Calculated properties

Task: estimate the LAK on r2SCAN geometries result for an In atom (with a share of the trapped electrons; neighbours O at 2.15, 2.15, 2.22, 2.23 and 2.50 Å; nearest metal In at 2.98 Å; 2.0 Å from the defect) at an O vacancy holding one H (charge -1; as H on metal; the missing O was bonded to 2 Ga and 1 Zn; nearest metals In at 2.0 Å, In at 2.1 Å, In at 2.4 Å, Ga at 2.8 Å and Ga at 3.5 Å) in InGaZnO₄ with an amorphous structure (remark: such values missed their lab check, which had only other elements; a learned potential made the glass; it may ionize in a larger cell; metals trap two of the electrons, and in HSE06 such forms are almost never as stable as charge +1).
Answer: quadrupole coupling C_Q of ¹¹⁵In 160 MHz and field-gradient asymmetry η 0.72